Computed values

| formula | space group | method | result |
|---|---|---|---|
| BaMnAgP | P4/nmm | r2SCAN | unscreened intraband plasma energy 1.53 eV; unscreened plasma energy (minimum over polarisation directions) 1.17 eV; lowest plasmon energy 10.90 eV; total solar absorptance of an opaque surface 56 %; VLT (10 nm film) 49 %; bandwidth of hyperbolic dispersion 0.00 eV |
| Sc2Ir5InSi2 | P4/mbm, No. 127 | r2SCAN | unscreened intraband plasma energy 4.08 eV; unscreened plasma energy (minimum over polarisation directions) 1.71 eV; lowest plasmon energy 19.46 eV; total solar absorptance of an opaque surface 44 %; VLT (10 nm film) 28 %; bandwidth of hyperbolic dispersion 0.00 eV |
| La4Sn2N | I4/mmm, No. 139 | r2SCAN | unscreened intraband plasma energy 2.27 eV; lowest plasmon energy 11.59 eV; total solar absorptance of an opaque surface 57 %; VLT (10 nm film) 37 %; bandwidth of hyperbolic dispersion 0.00 eV; mean imaginary part of the interband dielectric function from 800 to 2500 nm 16 |
| Sr12Au6In | Im-3, No. 204 | r2SCAN | unscreened intraband plasma energy 1.73 eV; lowest plasmon energy 8.26 eV; plasmonic quality factor −ε1/ε2 at 633 nm 0.33; total solar absorptance of an opaque surface 43 %; VLT (10 nm film) 44 %; mean imaginary part of the interband dielectric function from 800 to 2500 nm 31 |